Calculated properties

crystal  case  theory  remark  isotropic 75As hyperfine parameter at the most spin-polarized atom in charge state +1 [MHz]
P on In's site near the interface of pseudomorphic In0.5Ga0.5As on InP(001)  1.0 Å into the InP from interface 1, at a site bonded to 2 As + 2 P  HSE06  one site in one model; this method missed its lab check  644.9